Computed values

* SrPtSb(11-20) surface in P-6m2, 4.5 Å slab: rev-vdW-DF2 (remark: doubtful) density of states within about 0.2 eV of the Fermi energy 0.816 states/eV per atom